Calculated properties

## HfCs2Cl4Br2 (100) [C2/m], t_film = 12.7 Å
r2SCAN+SOC results
electron affinity (EA): 2.2 eV

## Ga2Ni5Pt2 (001) [C2/m], t_film = 11.0 Å
OFR2 results
work function: 5.0 eV

## PtSeTe [P3m1], neutral Te-on-Pt antisite (site 5 of 5), 45-atom supercell, elemental reference states
HSE06+D3(BJ) results
remark: doubtful: it includes the strain energy of another functional's geometry
defect formation enthalpy ΔH_f: 1.6 eV

## AlHg2AgTe4 [I-42m], substitutional Zn on the Hg site, site fraction 1/8
r2SCAN+D4 results
remark: doubtful: it includes the strain energy of another functional's geometry
substitution energy E_sub: -0.7 eV